When a silicon vacancy (V_Si) in the vicinity of the Si(001)-HfO₂ interface (interface 1: upper (001) face of Si next to HfO₂, distance into Si: 8.5 Å, site coordination: 4 Si) is calculated with hybrid DFT (HSE06) (remark: one site in one model; this method missed its lab check; includes rebonding), the ε_vert(+1→0) − EV(Si) is 0.49 eV, the reorganization energy in the final charge state, q = +1 → 0 is 0.23 eV, the ε_vert(0→+1) − EV(Si) is -0.20 eV, the reorganization energy in the final charge state, q = 0 → +1 is 0.46 eV and the configuration coordinate displacement ΔQ for the +1/0 transition is 9.1 amu^½ Å.

When a Si dangling bond (backed by three Si, a centre of the Pb family) near the interface of SiO₂ layer on Si(111) (Si side of interface 2, d = 0.8 Å) is calculated with hybrid DFT (HSE06) (remark: one site in one model; this method failed its lab check), the ε_vert(+1→0) − EV(Si) is 0.35 eV, the reorganization energy in the final charge state, q = +1 → 0 is 0.25 eV, the ε_vert(0→+1) − EV(Si) is -0.15 eV, the reorganization energy in the final charge state, q = 0 → +1 is 0.24 eV and the configuration coordinate displacement ΔQ for the +1/0 transition is 2.4 amu^½ Å.

When interstitial H near the Si₃N₄/Si(001) interface (d = 7.2 Å into Si from interface 1, 2-fold Si coordination for q = +1, 1-fold for q = -1) is calculated with hybrid DFT (HSE06) (remark: one site in one model; a metastable level; this method missed its lab check; includes rebonding), the ε_vert(-1→0) − EV(Si) is 0.34 eV, the reorganization energy in the final charge state, q = -1 → 0 is 0.33 eV and the configuration coordinate displacement ΔQ for the 0/-1 transition is 5.0 amu^½ Å.

When interstitial H near the interface of Si4O5N2 on Si(001) (5.5 Å into the Si from interface 1, bonded to 2 Si at charge +1, bonded to 1 Si at charge -1) is calculated with hybrid DFT (HSE06) (remark: one site in one model; a metastable level; its depth differs with its charge; this method missed its lab check; includes rebonding), the ε_vert(-1→0) − EV(Si) is 0.43 eV, the reorganization energy in the final charge state, q = -1 → 0 is 0.33 eV and the configuration coordinate displacement ΔQ for the 0/-1 transition is 4.9 amu^½ Å.

When a trivalent silicon defect bonded to three Si atoms near the interface of HfO₂/SiO₂ on Si(001) (0.7 Å deep in Si, interface 4, bottom Si(001)/SiO₂ interface) is calculated with hybrid DFT (HSE06) (remark: one site in one model; this method failed its lab check), the ε_vert(0→-1) − EV(Si) is 1.09 eV, the reorganization energy in the final charge state, q = 0 → -1 is 0.31 eV, the ε_vert(-1→0) − EV(Si) is 0.36 eV, the reorganization energy in the final charge state, q = -1 → 0 is 0.42 eV and the configuration coordinate displacement ΔQ for the 0/-1 transition is 2.9 amu^½ Å.

We ran hybrid DFT (HSE06) on an N vacancy near the interface of Si2N2O on Si(001) (0.4 Å into the Si from interface 2, at a site bonded to 3 Si) (remark: one site in one model; one charge is only metastable; the carrier is trapped on other atoms nearby; this method missed its lab check; includes rebonding) and found that its ε_vert(+2→+1) − EV(Si) is 0.72 eV, its reorganization energy in the final charge state, q = +2 → +1 is 1.09 eV and its configuration coordinate displacement ΔQ for the +2/+1 transition is 14.0 amu^½ Å.

We ran hybrid DFT (HSE06) on Si dangling bond with two Si and one O back bonds near the interface of Si(001) with an Al₂O₃/SiO₂ stack (0.5 Å deep in Si, interface 4, bottom Si(001)/SiO₂ interface) (remark: one site in one model; one charge is only metastable; this method failed its lab check) and found that its ε_vert(-1→0) − EV(Si) is 0.72 eV, its reorganization energy in the final charge state, q = -1 → 0 is 0.57 eV and its configuration coordinate displacement ΔQ for the 0/-1 transition is 3.5 amu^½ Å.